Computed values

With r2SCAN, we obtain for Ar trapped at a vacancy of N in TiAlN2 (space group I41/amd) (Ar next to 3 Al and 3 Ti and 10 N) a ħω_min of the three Ar normal modes (frozen host) of 29 meV, a ħω_2 of Ar in the frozen host (ω1 ≤ ω2 ≤ ω3) of 35 meV and a highest vibrational mode energy ħω of Ar (host atoms fixed) of 42 meV. With r2SCAN, we obtain for Ar migration by the interstitial mechanism in Ni2Al3 (space group P-3m1) (at the highest saddle for diffusion within the (001) plane, Ar next to 8 Al and 4 Ni, host Al displaced off the lattice sites) a vibrational quantum of Ar for the lower of two modes orthogonal to the reaction coordinate (rigid host) of 25 meV and an energy ħω of the higher of the two Ar modes transverse to the diffusion path (frozen lattice) of 32 meV. Calculations on interstitial Ar in IrO2 (space group P42/mnm) (most stable site, Ar next to 6 O and 6 Ir) with r2SCAN yield a ħω_min of the three Ar normal modes (frozen host) of 29 meV, a ħω_2 of Ar in the frozen host (ω1 ≤ ω2 ≤ ω3) of 45 meV and a highest vibrational mode energy ħω of Ar (host atoms fixed) of 54 meV.